First-principles data

HSE06 hybrid DFT gives TlHCO2 [C2/c] a computed band gap of 3.96 eV.